DFT results

Q: What does DFT-r2SCAN give for Sr4CaF10 (space group I4/m)?
A: The G is 36.2 GPa, the Young modulus is 93.8 GPa, the Poisson ratio is 0.30, the density is 4.12 g cm⁻³, the bulk modulus B is 76.8 GPa and the universal elastic anisotropy (AU) is 0.10.

Task: estimate the DFT-r2SCAN result for TaNi₃Al₂ (space group P4/mmm, #123).
Answer: G 73.2 GPa, Young modulus 195 GPa, Poisson ratio 0.33, density 9.12 g cm⁻³, bulk modulus B 194 GPa and universal elastic anisotropy (AU) 2.7